Computed values

According to HISS, Cl on O's site in amorphous InGaZnO4 of low density (4.75 g/cm³) (at an O site originally bonded to Zn at 2.06 Å, In at 2.07 Å, In at 2.09 Å) (remark: a learned potential made the glass; not checked against measurements; one site in one model; includes a lasting rearrangement of the glass) has a reaction energy for filling the oxygen vacancy with ½Cl2 (charge state 0 → +1, Fermi level at the CBM, negative if favorable) of -1.09 eV and a reaction energy for filling the oxygen vacancy with ½Cl2 (charge state +2 → +1, Fermi level at the CBM, negative if favorable) of -2.83 eV.

At the HISS level, amorphous gallium zinc oxide (2:1 Ga:Zn) with one O replaced by N (at the oxygen site bound to gallium at 1.82 and 1.95 Å and to zinc at 1.98 Å before defect formation) (remark: a learned potential made the glass; not checked against measurements, and a related check on crystals missed; one site in one model) shows a reaction energy for filling the oxygen vacancy with ½N2 (charge state 0 → -1, Fermi level at the CBM, negative if favorable) of -0.92 eV and a reaction energy for filling the oxygen vacancy with ½N2 (charge state +2 → -1, Fermi level at the CBM, negative if favorable) of -2.37 eV.